Computed values

- trigonal SrMgPt2Ge2 (P-3m1, #164): HSE06 theoretical electronic band gap 0.00 eV
- Li2NpO4 (Imma): HSE06 theoretical electronic band gap 3.46 eV
- rhombohedral Sr2Rh3Sn (R-3m, #166): r2SCAN theoretical electronic band gap 0.00 eV
- MnTa6C3S6 (C2/m): HSE06 theoretical electronic band gap 0.00 eV
- rhombohedral CdMn3Br8 (R-3m, #166): HSE06 theoretical electronic band gap 3.78 eV
- monoclinic Hg(PF6)Cl (C2, #5): HSE06 theoretical electronic band gap 3.65 eV
- triclinic BaTi10S16 (P-1, #2): HSE06 theoretical electronic band gap 0.47 eV
- orthorhombic Cs2HgI (Cmcm, #63): HSE06 theoretical electronic band gap 0.00 eV
- hexagonal KLaO2 (P6_3/mmc, #194): r2SCAN theoretical electronic band gap 4.25 eV
- orthorhombic Cs2Li2NbTe4 (C222, #21): HSE06 theoretical electronic band gap 0.35 eV
- orthorhombic ZrSnTe3 (Pnma, #62): HSE06 theoretical electronic band gap 0.62 eV
- monoclinic Na3ErSc2Se6 (C2/m, #12): r2SCAN (remark: 4f levels left out) theoretical electronic band gap 1.82 eV
- C12H14N2O4Zn (P-1): HSE06 theoretical electronic band gap 2.57 eV
- rhombohedral K4Ce3ThS8 (R-3m, #166): HSE06 theoretical electronic band gap 0.00 eV
- orthorhombic Ni2PaTeO8 (Cmmm, #65): HSE06 theoretical electronic band gap 0.00 eV
- In3GaF6 (Fm-3m): r2SCAN theoretical electronic band gap 2.32 eV
- tetragonal CuMnOSe (P4/nmm, #129): HSE06 theoretical electronic band gap 1.48 eV
- triclinic C6H16N2S4W (P-1, #2): HSE06 theoretical electronic band gap 3.16 eV
- orthorhombic Ba2CaCl6 (Immm, #71): HSE06 theoretical electronic band gap 6.54 eV
- CaCd2Cl6 (R3): r2SCAN+rVV10 theoretical electronic band gap 4.24 eV
- trigonal KAgTeF6 (P3, #143): HSE06 theoretical electronic band gap 5.25 eV
- monoclinic Ba2CuFe2F14 (C2/c, #15): HSE06 theoretical electronic band gap 0.13 eV
- monoclinic Ca2PtPuO6 (C2/m, #12): r2SCAN theoretical electronic band gap 0.68 eV
- rhombohedral KScIn2Br6 (R-3, #148): r2SCAN+rVV10 theoretical electronic band gap 2.82 eV